Calculated properties

[DFT (r2SCAN)] GaTi2N [P63/mmc]: density of states within about 0.4 eV of the Fermi level = 0.414 states/eV per atom
[vdW-DF2] Heusler Co2MnSi [Fm-3m], cobalt-site iridium, 1/16 substitution: density of states within about 0.4 eV of the Fermi level = 0.410 states/eV per atom, spin polarisation near the Fermi level = 52.95 %, net spin moment of the cell = 40 μB, largest spin moment on one atom = 2.961 μB
[DFT (PBEsol)] WMn2Pt9 [P4/mmm], neutral Pt vacancy (site 1 of 4), 24-atom cell: density of states within about 0.4 eV of the Fermi level = 0.741 states/eV per atom, spin polarisation near the Fermi level = 29.42 %, net spin moment of the cell = 18.7 μB, largest spin moment on one atom = 3.867 μB
[DFT (r2SCAN)] Al2Pt3La [P6/mmm], neutral lanthanum-site vacancy, periodic cell with 36 atoms: density of states within about 0.4 eV of the Fermi level = 0.356 states/eV per atom